Calculated properties

According to DD-RSH-CAM, an Ir substitutional on Zn in MgZnSe2 (P-4m2) (ordered phase of the alloy) has a nearest-neighbor Ir-Se distance (charge state +2) of 2.37 angstrom, an iridium displacement from the lattice site in the +2 charge state of 0.16 angstrom, a nearest-neighbor Ir-Se distance (charge state +1) of 2.43 angstrom, an iridium displacement from the lattice site in the +1 charge state of 0.02 angstrom, a nearest-neighbor Ir-Se distance (charge state 0) of 2.49 angstrom and an iridium displacement from the lattice site in the 0 charge state of 0.00 angstrom.